DFT results

* CaSb₂RuO₆ (No. 146), uniaxially strained by -4.5% along [0001]: hybrid DFT (HSE06) maximum spin magnetic moment on a single atom 1.544 μ_B
* scandium copper oxide ScCu₂O₄ (No. 88): hybrid DFT (HSE06) maximum spin magnetic moment on a single atom 0.450 μ_B
* α-Fe2O3 (R-3c): HSE12s maximum spin magnetic moment on a single atom 4.348 μ_B [lab value: ordered moment = 5 μB (α, corundum, for Fe)]
* Re₃S₃SeTe₂ (No. 8): r2SCAN+D3(BJ) maximum spin magnetic moment on a single atom 0.598 μ_B